{"formula": "SrCa2WN4", "sg": "#31", "xc": "HSE06", "computed band gap [eV]": 3.74}
{"formula": "TmFe2Si2", "sg": "#139", "xc": "r2SCAN", "remark": "4f levels left out", "computed band gap [eV]": 0.00}